| formula | case | theory | remark | ferroelectric switching barrier [meV per formula unit] |
|---|---|---|---|---|
| polar orthorhombic (Pca21) HfO2 | (111) film at +2% biaxial strain, uniform polarization reversal through the tetragonal structure | HSE06 on r2SCAN+rVV10 geometries | not checked against measurements; the tetragonal structure is no minimum here, so the path may pass by others | 68.3 |